Simulation summary

## decomposition of CH3CH(CH3)OH* to CH3C(CH3)OH* + H* over Mo(110) in the presence of coadsorbed cyclopentadienyl (Cp) at 2.3 nm⁻², 1.75 nm² cell
optB88-vdW//rev-vdW-DF2 results
remark: the same calculation in rev-vdW-DF2 missed its lab check on clean surfaces' barriers
activation energy from the adsorbed reactant: 0.99 eV

## H3O⁺-mediated Si–C bond hydrolysis in Si(OH)3–CH3 (low-k SiCOH cluster model) in aqueous solution, no further explicit waters, etchant at 1 mol/L, direct path with no adduct
ωB97M-V/C-PCM//B3LYP-D4 results
remark: this method missed its lab check; the change with temperature is unreliable; a structure keeps a stray imaginary mode; with so few waters the barrier may be far off
per-bond log10 TST rate (rate in s⁻¹) for 1 M etchant at T = 80 °C: -6.0
per-bond log10 TST rate (rate in s⁻¹) for 1 M etchant at T = 160 °C: -2.5

## the reaction ScCp2Cl(g) + SiCl4(g) + 5/2 H2(g) → ScSi(s) + 5 C2H2(g) + 5 HCl(g)
ωB97M(2) with measured sublimation enthalpies and rev-vdW-DF2's formation energy of the solid results
remark: the same calculation in ωB97M-V missed its lab check
heat of reaction at 298 K (ΔH): 15.06 eV

## amorphous SiO2 with 4.1 OH per nm², C atom (in C3H9OSi; bonded to 3 H and Si; one of 2 alike) of the adsorbed product of the step O-H* + SiMe3(OMe) → O-SiMe2(OMe)* + CH4, coverage 0.69 per nm²
HSE06 ΔSCF on r2SCAN+rVV10 geometries results
remark: not checked against measurements; one small patch, and a learned potential made the glass; the surface is metastable, as it has a lower form; the product may have lower forms
C 1s CLS relative to the C bound to 3 H and Si in gas-phase SiMe3(OMe): 0.09 eV